DFT results

formula & space group & system & theory & result \\
\hline
CuPt-ordered Ga₀.₅Al₀.₅As & - & - & GFN1-xTB (tight binding) & mean atomic volume 22.8 A^3/atom \\
monoclinic Nb₂Mn₃O₈ & C2/c & - & PBE+U & E_f -2.59 eV/atom \\
HfNCl & R-3m & +2.4% biaxial strain in the (0001) plane & PBE+D3(BJ) & (0001) out-of-plane strain -1.782 % \\
monoclinic NbTaAl₂S₈ & C2 & +1.5% biaxial strain in the (001) plane & RPBE & theoretical E_gap 1.48 eV \\